* cubic boron nitride, B-site Ni, charge +1, spin 1, about Cs symmetry, nucleus: B with 4 N at 1.55 to 1.57 Å, 2.58 Å from the atom with the most spin: HSE06 hybrid DFT ¹¹B quadrupolar coupling constant CQ -0.32 MHz, asymmetry of the EFG tensor 0.81, N↑ − N↓ in the atom's Voronoi cell -0.003 electrons, s-orbital spin population in the atom's PAW sphere -0.001 electrons, Np↑ − Np↓ in the atom's PAW sphere -0.007 electrons